DFT results

crystal & case & method & remark & work function with the adsorbate [eV] \\
\hline
Ru(0001) (clean surface) & intact adsorbed Si(OEt)4, adsorbed at an areal density of 0.99/nm² & r2SCAN on r2SCAN+rVV10 geometries & - & 2.73 \\
bare Mo(110) & intact adsorbed BCl3, coverage 0.89 per nm² & r2SCAN on r2SCAN+rVV10 geometries & at best metastable, as a reacted form is lower & 4.40 \\
Cu(111) (clean surface) & intact adsorbed C2H4, adsorbed at an areal density of 1.14/nm² & r2SCAN on r2SCAN+rVV10 geometries & - & 4.22 \\
Ir(111) (clean surface) & intact adsorbed HCHO, adsorbed at an areal density of 0.98/nm² & r2SCAN on r2SCAN+rVV10 geometries & at best metastable, as a reacted form is lower & 5.32 \\